First-principles data

Cd displaced from its lattice site in AlP at +1.5% strain by PBEsol Born-Oppenheimer dynamics with relativistic knock-on kinematics => e-beam energy at the onset of atomic displacement 255 keV
CaBeO2 (P3121), interstitial H by DFT (r2SCAN) => E_bind (single H interstitial) -2.55 eV, lattice volume expansion due to a single hydrogen interstitial 2.5 Å³, net spin moment change of the simulation cell after inserting one hydrogen atom 1 Bohr magnetons
0.5 µm of AlIn3As4, doped to 1e15 cm⁻³ by VASP (PBE) => breakdown voltage V_B 10.7 V, log10 of the tunneling current density at breakdown 5.91 A/cm², threshold energy for electron-initiated impact ionization 2.46 eV, electron drift velocity at breakdown 0.563 10⁷ cm/s
Ca2MnCoSi2 (P-4m2), no spin by DFT (r2SCAN) => crystal density 3.72 g/cm^3, atomization energy per atom 3.91 eV per atom, density of states at the Fermi level 0.461 per eV per atom
20 µm 4H-AlN drift layer doped at 2×10¹⁵ cm⁻³ by VASP (mBJ) => breakdown voltage V_B 11500 V, peak electric field at breakdown 6.17 MV/cm, log10 of the tunneling current density at breakdown -10.3 A/cm², E(α_n = 10⁴ cm⁻¹) 6.54 MV/cm, electron drift velocity at breakdown 0.717 10⁷ cm/s
Ni6BC (P2_1/m, No. 11) by DFT (r2SCAN) => volume 9 A^3/atom
LiAlC2O6 (R-3, No. 148), (10-14) surface plane by DFT (r2SCAN) => surface energy σ 0.6 J/m^2
ThPI (R-3m, No. 166) by rev-vdW-DF2 => crystal density 6.34 g/cm^3, decomposition energy (negative if stable) 140 meV/atom
barium bismuth aluminum oxide Ba2BiAlO6 (Fm-3m, No. 225) by r²SCAN+rVV10 => heat of formation -2.5 eV per atom
double perovskite MoMnBa2O6 (Fm-3m, No. 225) by r²SCAN+U => net magnetization 0.0 Bohr magnetons per atom
digallium tetrachloride (Pnna, No. 52), (001) surface plane, against: Si by r²SCAN+rVV10 => semilocal ionisation potential IP = E_vac − E_V 7.29 eV, semilocal EA 3.42 eV
Al2H3F3 (R32, No. 155) by DFT (r2SCAN) => crystal density 2.43 g/cm^3, decomposition energy (negative if stable) 36 meV/atom, atomization energy per atom 4.04 eV per atom
WNb4Te2S2 (Cm, No. 8) by r²SCAN+rVV10 => crystal density 8.70 g/cm^3, decomposition energy (negative if stable) 196 meV/atom, atomization energy per atom 5.74 eV per atom, density of states at the Fermi level 0.54 per eV per atom
complex of a 4-fold coordinated vacancy with neighboring Sn and Nb atoms in polar HfO2 under Δμ(O) = −3 eV conditions by our DFT code (r²SCAN, Freysoldt) => adiabatic detrapping energy of the first captured electron 2.87 eV, E_opt of the first trapped electron 4.17 eV, effective correlation energy U -0.337 eV, binding energy E_bind -0.192 eV
diamond (C) containing 10^19.4 B atoms/cm³, synthesized in 10^−1 bar of hydrogen at 1700 °C and subsequently heat-treated at 600 °C by HSE (25% exact exchange, 33% in cubic BN) defect energies in mass action (remark: hydrogen from H2 or its compound with the anion, whichever gives it the lower chemical potential; an upper limit) => log10(compensating charge concentration [cm^-3]) 12
Nb solute in Cu under −0.3 GPa at T = 535 °C by DFT (PBEsol) (remark: positive pressure is hydrostatic tension) => E_b(solute–vacancy) 0.0869 eV, solute-induced relaxation volume 7.94 Å³, effective attempt frequency 4.64 THz
AlTlSi2P4 (P-42m, No. 111), (001) surface plane by DD-RSH-CAM, with the vacuum from r²SCAN+rVV10 => DD-RSH-CAM ionization potential 4.30 eV, E_vac − E_CBM (DD-RSH-CAM) 2.78 eV
Rh2Ge (Pnma), (001) surface by DFT (r2SCAN) => surface energy σ 1.9 J/m^2
zinc indium selenide Zn3In2Se6 (R3, No. 146) by hybrid DFT (HSE06) => computed smallest direct band-gap energy E_g,dir 1.89 eV
AcNiGe (P4/nmm) by DFT (r2SCAN) => net magnetization 0.0 Bohr magnetons per atom
HF with trifluoroacetic acid, 180 °C, 3000 Pa by B3LYP-D3(BJ) saddle energies with OrbMol vibrations in Eyring rates (remark: the pressure is the additive's, beside 1,000 Pa of HF) => relative contribution of the additive-assisted pathway to the total nitride etch rate 0.99, common logarithm of the selectivity for the nitride 6.24
Li5SiN3 (C222_1, No. 20) by DFT (r2SCAN) => crystal density 2.26 g/cm^3, decomposition energy (negative if stable) 36 meV/atom, atomization energy per atom 3.85 eV per atom; vs observed: Li5SiN3 (cubic, Ia-3): density 2.21 g/cm³ (X-ray)
TaCaSbO6 (P312, No. 149) by DFT (r2SCAN) => volume 13 A^3/atom
CsCl-type AgLa (Pm-3m, No. 221), (221) surface plane by DFT (r2SCAN) => surface energy σ 0.9 J/m^2